Simulation summary

Compound & Symmetry & Theory & Result \\
\hline
Nb2Br8Cl & P-1 & r2SCAN+rVV10 & Nb 4d orbital occupancy per atom 3.7; Br 4p orbital occupancy per atom 5.2; occupied Br 4p band centre relative to the VBM -3.09 eV; Cl 3p orbital occupancy per atom 5.3; occupied Cl 3p band centre relative to the VBM -4.45 eV \\
SmIr2B2 & #70 & DFT-r2SCAN & 11 component of the elastic stiffness tensor in Voigt notation 235 GPa; 12 component of the elastic stiffness tensor in Voigt notation 165 GPa; 13 component of the elastic stiffness tensor in Voigt notation 212 GPa; 22 component of the elastic stiffness tensor in Voigt notation 346 GPa; 23 component of the elastic stiffness tensor in Voigt notation 138 GPa; 33 component of the elastic stiffness tensor in Voigt notation 260 GPa \\
NbHf$_2$B$_2$ & P4/mbm & DFT-r2SCAN & 11 component of the elastic stiffness tensor in Voigt notation 353 GPa; 12 component of the elastic stiffness tensor in Voigt notation 111 GPa; 13 component of the elastic stiffness tensor in Voigt notation 114 GPa; 33 component of the elastic stiffness tensor in Voigt notation 324 GPa; 44 component of the elastic stiffness tensor in Voigt notation 138 GPa; 66 component of the elastic stiffness tensor in Voigt notation 109 GPa \\
Ag$_2$Y$_2$La & Cmcm & DFT-r2SCAN & ε$_2$ at 0.5 eV excluding the intraband (Drude) term 81; ε$_2$ at 0.75 eV excluding the intraband (Drude) term 55; ε$_2$ at 1 eV excluding the intraband (Drude) term 31; ε$_2$ at 1.25 eV excluding the intraband (Drude) term 21; ε$_2$ at 1.5 eV excluding the intraband (Drude) term 16; ε$_2$ at 2 eV excluding the intraband (Drude) term 13 \\